Simulation summary

With B3LYP, we obtain for Au₂CaO₄ in No. 88 an electronic permittivity of 5.60, a lowest optical vibration at Γ of 106 cm⁻¹ and a highest vibration at Γ, with the longitudinal shift of 681 cm⁻¹. Calculations on silver indium sulfide in No. 166 with r2SCAN yield an electronic permittivity of 9.45, a lowest optical vibration of 62 cm⁻¹, a highest vibration at Γ, with the longitudinal shift of 280 cm⁻¹, a largest principal refractive index of 3.08 and a mean Born charge of In of 3.80 e. Calculations on F₆SnTi in No. 1 with r2SCAN yield an electronic permittivity of 2.89, a lowest optical vibration at Γ of 37 cm⁻¹, a highest vibration at Γ, with the longitudinal shift of 720 cm⁻¹ and a mean frequency of the polar vibrations of 53 cm⁻¹. With r2SCAN, we obtain for aluminum titanate in No. 62 an electronic permittivity of 3.81, a lowest optical vibration at Γ of 75 cm⁻¹ and a highest vibration at Γ, with the longitudinal shift of 897 cm⁻¹. Calculations on Ba₆Ga₂Mg₂O₃₀OsSr₄Ta₂W₃ in No. 71 with r2SCAN+U yield an electronic permittivity of 6.34, a lowest optical vibration of 60 cm⁻¹, a highest vibration at Γ, with the longitudinal shift of 833 cm⁻¹, a largest principal Born charge of W of 17.27 e and a largest principal refractive index of 2.98. Calculations on pseudobrookite O₅Sc₂Ti with r2SCAN yield an electronic permittivity of 4.44, a lowest optical vibration at Γ of 103 cm⁻¹, a highest vibration at Γ, with the longitudinal shift of 862 cm⁻¹, a lowest polar vibration of 145 cm⁻¹ and a static birefringence of 1.55. With HSE06, we obtain for As₄B₂GeO₁₁ in No. 5 an electronic permittivity of 2.04, a lowest optical vibration at Γ of 5 cm⁻¹ and a highest vibration at Γ, with the longitudinal shift of 1443 cm⁻¹. Calculations on Ba₄NiO₅ in No. 129 with HSE06, on the structure from r2SCAN yield an electronic permittivity of 3.87.